When Ga7AlTeSe7 (P3m1) (uniaxial strain ε = -0.5% along [1-100]) is calculated with r2SCAN+D3(BJ), the energy relative to the unstrained cell is 0.205 meV/atom and the uniaxial stress, positive in tension is -0.468 GPa. When AlBSb2 (R3m) (+2.25% biaxial (10-10) strain at constant perpendicular cell length) is calculated with MACE-MPA-0 (machine-learned potential), the energy relative to the unstrained cell is 10.99 meV/atom and the mean in-plane stress, positive in tension is 3.138 GPa.